H-passivated Si(001)-(2×1), reaction GeH4(g) + H* → GeH3* + H2(g) (exchange with a surface group; the molecule's Ge atom gives one of its own H atoms to the leaving group, and takes the surface's) at a surface Si atom, 2.36 nm² cell / r²SCAN+rVV10 / ZPE correction to the activation barrier, relative to the adsorbed state: -0.12 eV / ΔZPE of the transition state relative to the separated reactants: -0.09 eV / ZPE contribution to the adsorption energy of the precursor state before reaction: 0.03 eV / ZPE correction to the reaction energy, separated reactants → separated products: -0.10 eV
otherwise H-saturated Ge(110), reaction P(SiH3)3(g) → P(SiH3)2* + SiH3* (dissociative adsorption) at two bonded surface atoms (bare Ge and bare Ge), 1.36 nm² cell / r²SCAN+rVV10 / ZPE correction to the activation barrier, relative to the adsorbed state: -0.02 eV / ΔZPE of the transition state relative to the separated reactants: 0.00 eV / ZPE contribution to the adsorption energy of the precursor state before reaction: 0.01 eV / ZPE contribution to the overall reaction energy, from the separated reactants to the product: 0.01 eV
otherwise H-covered Si0.5Ge0.5(001)-2×1, reaction SiH2Cl2(g) → SiH2Cl* + Cl* (dissociative adsorption) at the two atoms of one dimer (bare Si and bare Si), 2.46 nm² cell / r²SCAN+rVV10 (remark: one random arrangement of the alloy) / ZPE correction to the activation barrier, relative to the adsorbed state: -0.01 eV / ΔZPE of the transition state relative to the separated reactants: 0.00 eV / ZPE contribution to the adsorption energy of the precursor state before reaction: 0.01 eV / ZPE contribution to the overall reaction energy, from the separated reactants to the product: 0.02 eV
unpassivated Pt(111) surface, reaction MoO2Cl2 → MoO2Cl* + Cl* (dissociative adsorption), 1.07 nm² cell / r²SCAN+rVV10 (remark: its electronic state is in doubt; the saddle covers only a later part of the step; the saddle may be that of another motion) / ZPVE correction to the barrier height, referenced to the path's starting point: -0.01 eV / ΔZPE of the transition state relative to the separated reactants: 0.00 eV
4H-SiC(0001) with single-bilayer steps and hydrogen passivation everywhere but the reaction site, reaction N2(g) → N2* (addition to dangling bonds; one N atom bonds to each site) at an atom of a step's edge and a top atom bonded to it (bare C and bare Si), 2.62 nm² cell / r²SCAN+rVV10 / ZPE correction to the activation barrier, relative to the adsorbed state: 0.03 eV / ΔZPE of the transition state relative to the separated reactants: 0.06 eV / ZPE contribution to the adsorption energy of the precursor state before reaction: 0.04 eV / ZPE contribution to the overall reaction energy, from the separated reactants to the product: 0.09 eV
(111)-oriented bixbyite In2O3 with a clean surface, ligand transfer O* + NbF5 → O-NbF4* + F*, which hands F to a top In atom (originally bonded to 5 O), 1.78 nm² cell / r²SCAN+rVV10 / ZPE correction to the activation energy from the adsorbed state: 0.01 eV / zero-point correction to the apparent activation barrier, measured from the separated reactants: 0.04 eV / zero-point energy contribution to the adsorption energy prior to reaction: 0.03 eV / ZPE(product) − ZPE(separated reactants): 0.02 eV
amorphous Si3N4 surface terminated with 4.3 NH2 and 4.3 NH per nm², etch step (*N)SiF3 + HCl(g) → *NH + SiClF3(g) (HCl breaking the last Si-N back bond; once the site has reacted with 2 HF), at the Si that starts bonded to F at 1.58, F at 1.58, F at 1.58 and N at 1.67 Å, whose 1.67 Å bond breaks, 1.16 nm² cell / r²SCAN+rVV10 (remark: one patch of a glass that a learned potential made; one site of one small amorphous model; the surface is metastable, as it has a lower form) / zero-point energy correction to the barrier relative to the adsorbed reactant: 0.10 eV / ZPE(TS) − ZPE(separated reactants): 0.15 eV / zero-point contribution to the adsorption energy of the reactant: 0.04 eV
unpassivated Cu(111) surface, reaction SiMe3(NMe2) → SiMe3* + NMe2* (dissociative adsorption), 0.88 nm² cell / r²SCAN+rVV10 / ZPE correction to the activation barrier, relative to the adsorbed state: -0.06 eV / ΔZPE of the transition state relative to the separated reactants: -0.07 eV / ZPE contribution to the adsorption energy of the precursor state before reaction: -0.02 eV / ZPE contribution to the overall reaction energy, from the separated reactants to the product: -0.05 eV
NiAl(110), terrace coverage 1.1 Cl/nm², etch step *Al + *Cl → AlCl(g) (the Al is an adatom, and takes Cl from the terrace), 0.92 nm² cell / r²SCAN+rVV10 / ΔZPE of the barrier: -0.01 eV / ZPE(separated products) − ZPE(reactants): -0.04 eV
α-cristobalite SiO2(101) with 4.9 single silanols per nm², etch step (*O)3Si(NH2) + HF(g) + H2O(g) → (*O)3SiF + H2O(g) + NH3(g) (HF replacing NH2, with H2O as the proton's relay), 1.63 nm² cell / r²SCAN+rVV10 / zero-point energy correction to the barrier relative to the adsorbed reactant: 0.02 eV / ZPE(TS) − ZPE(separated reactants): 0.21 eV / ΔE_ZPE (coadsorption of both molecules, before reaction): 0.19 eV / ZPE correction to the reaction energy (separated reactants → separated products): 0.03 eV
clean Si(001)-(2×1) with one Ga substituted at the closest like top-layer site that is not bonded to the reaction site, reaction PH3(g) → PH2* + H* (dissociative adsorption) at the two atoms of one dimer (bare Si and bare Si), 2.36 nm² cell / r²SCAN+rVV10 (remark: the adsorbed state is at another site) / ZPE correction to the activation barrier, relative to the adsorbed state: -0.09 eV / ZPE contribution to the adsorption energy of the precursor state before reaction: 0.09 eV
fluorinated m-ZrO2(-111) with 18.0 F/nm², ligand transfer F* + TiCl4 → Cl* + TiFCl3, which hands Cl to a top Zr atom (originally bonded to 5 F and 3 O), 1.33 nm² cell / r²SCAN+rVV10 (remark: the starting site has a lower form; the surface is metastable, as it has a lower form) / ZPE correction to the activation energy from the adsorbed state: -0.02 eV / zero-point correction to the apparent activation barrier, measured from the separated reactants: 0.02 eV / zero-point energy contribution to the adsorption energy prior to reaction: 0.04 eV
OH-terminated amorphous InGaZnO4 (6.9 OH/nm²), reaction O-AlMe(OiPr)* + H2O → O-Al(OH)(OiPr)* + CH4 (co-reactant's ligand exchange; following O-H* + AlMe2(OiPr) → O-AlMe(OiPr)* + CH4; the grafted Al is bonded to two O of the surface), 1.16 nm² cell / r²SCAN+rVV10 (remark: one patch of a glass that a learned potential made) / ZPE correction to the activation barrier, relative to the adsorbed state: -0.11 eV / ΔZPE of the transition state relative to the separated reactants: 0.00 eV / ZPE contribution to the adsorption energy of the precursor state before reaction: 0.11 eV / ZPE correction to the reaction energy, separated reactants → separated products: 0.04 eV
clean Si(001)-2×1 at an in-plane strain of −3.0%, reaction Sb (second layer) + Si (top layer) → Sb (top layer) + Si (second layer) (direct exchange between the top two layers; the two bonded atoms swap places directly, with no adatom or vacancy to help), 2.22 nm² cell / r²SCAN+rVV10 / ZPE correction to the barrier: -0.03 eV / difference in zero-point energy between products and reactants (products minus reactants): 0.02 eV
α-AlF3(01-12) with one extra AlF3 formula unit, ligand transfer F* + SiCl3(CH3) → Cl* + SiFCl2(CH3), which hands Cl to the added Al atom (originally bonded to 5 F), 1.92 nm² cell / r²SCAN+rVV10 / ZPE correction to the activation energy from the adsorbed state: -0.01 eV / zero-point correction to the apparent activation barrier, measured from the separated reactants: 0.02 eV / zero-point energy contribution to the adsorption energy prior to reaction: 0.03 eV / ZPE correction to the reaction energy (separated reactants → separated products): 0.00 eV
bare α-MoO3(010), ligand transfer O* + Hacac → O-H* + acac*, which hands acac to a top Mo atom (originally bonded to 6 O), 1.29 nm² cell / r²SCAN+rVV10 (remark: the slab may be too thin) / ZPE correction to the activation energy from the adsorbed state: -0.08 eV / zero-point correction to the apparent activation barrier, measured from the separated reactants: -0.07 eV / zero-point energy contribution to the adsorption energy prior to reaction: 0 eV / ZPE(product) − ZPE(separated reactants): 0.00 eV
W(110) with 3.5 Cl per nm² on its terrace, etch step *WO + *Cl → WOCl(g) (the W is an adatom, and takes Cl from the terrace), 1.13 nm² cell / r²SCAN+rVV10 / ΔZPE of the barrier: -0.01 eV
InF3(01-12), ligand transfer F* + Hhfac → hfac* + HF, which hands hfac to a top In atom (originally bonded to 6 F), 1.17 nm² cell / r²SCAN+rVV10 / ZPE correction to the activation energy from the adsorbed state: -0.03 eV / zero-point correction to the apparent activation barrier, measured from the separated reactants: -0.06 eV / zero-point energy contribution to the adsorption energy prior to reaction: -0.03 eV
unpassivated Co(0001) surface, reaction MoOCl4 → MoOCl3* + Cl* (dissociative adsorption), 0.84 nm² cell / r²SCAN+rVV10 / ZPE correction to the activation barrier, relative to the adsorbed state: 0.00 eV / ΔZPE of the transition state relative to the separated reactants: -0.02 eV / ZPE contribution to the adsorption energy of the precursor state before reaction: -0.01 eV / ZPE contribution to the overall reaction energy, from the separated reactants to the product: -0.01 eV
otherwise clean Si0.75Ge0.25(001)(2×1) of an unrelaxed epilayer lattice-locked to silicon, −1.0% biaxial strain, reaction H* + H* → H2(g) (recombinative desorption) at neighbouring atoms of two dimers in one row (Si-H and Ge-H), 2.36 nm² cell / r²SCAN+rVV10 (remark: one random arrangement of the alloy) / ZPE correction to the barrier: -0.12 eV / ΔE_ZPE of the reaction, with the products at infinite separation: -0.15 eV
clean (0001) face of α-phase Al2O3, etch step *OH + *OH → *O + H2O(g) (H2O forming from OH and a neighbouring OH; once the site has reacted with 2 HBr), 1.37 nm² cell / r²SCAN+rVV10 (remark: the initial surface may have a lower form) / zero-point correction to the activation barrier: -0.05 eV / zero-point correction to the reaction energy (to the separated products): -0.15 eV
clean Si(001)-2×1 at an in-plane strain of −3.0%, reaction As (adatom) + Si (top layer) → As (top layer) + Si (adatom) (an adatom's exchange into the top layer), 2.22 nm² cell / r²SCAN+rVV10 (remark: a bare dimer is flat rather than buckled in some state) / ZPE correction to the barrier: -0.02 eV / difference in zero-point energy between products and reactants (products minus reactants): -0.01 eV
unpassivated Ru(0001) surface, reaction N2H4 → NHNH2* + H* (dissociative adsorption), 1.01 nm² cell / r²SCAN+rVV10 / ZPE correction to the activation barrier, relative to the adsorbed state: -0.27 eV / ΔZPE of the transition state relative to the separated reactants: -0.19 eV / ZPE contribution to the adsorption energy of the precursor state before reaction: 0.08 eV / ZPE contribution to the overall reaction energy, from the separated reactants to the product: -0.07 eV